First-principles data

According to rVV10, a sheet of Al2Se3 (aluminium selenide) (space group P3m1) (1L) has a hole effective mass mh* harmonically averaged over directions of 0.440 m_0.

At the MACE-MPA-0 (machine-learned potential) level, the neutral Ni vacancy (V_Ni) (site 1 of 3) in Ca2Ni4InSb3 (space group P-4m2) (relative to the pure elements, supercell of 30 atoms) shows a ΔEf of 0.4 eV.

At the r²SCAN level, a Mo-on-Co substitution (Mo_Co) in Co2AlSi2 (space group P-3m1) (5.56% Mo doping) shows a mean density of states in a window of roughly ±0.4 eV centred on EF of 0.369 states/eV per atom.

At the HSE06 level, the (111) surface of Pd2Ni6N (space group Fm-3m) (16.9 Å film) (remark: doubtful: it includes the strain energy of another functional's geometry) shows a surface energy per unit area of 1.7 J/m^2.